First-principles data

1. an extra Y atom in amorphous Si3N4, charge +3, mean over cells' lowest sites: r²SCAN (remark: this method missed its lab check; a learned potential made the glass; the guest binds to a flaw of the glass in some cells) shortest Y–X distance (X = any atom) 2.14 angstrom
2. the gas-phase oxidative addition W(CO)5 + N2H4 → W(NH2)2(CO)5: PBE0-D3(BJ)//ωB97X-D3(BJ) (remark: the same calculation in ωB97M-V missed its lab check on transition metals' reaction enthalpies; a species has a lower, rearranged form) enthalpy of reaction at 298 K -95.5 kJ/mol